DFT results

Rh<sub>3</sub>Ga<sub>5</sub>GeO<sub>14</sub> (R3), (10-11)-oriented surface | DFT-r2SCAN (remark: may be polar) | E<sub>surf</sub>: 1.42 J m⁻²
Ba5O(O2)4 (C2/m), (010) surface | DFT-r2SCAN | E<sub>surf</sub>: 0.48 J m⁻²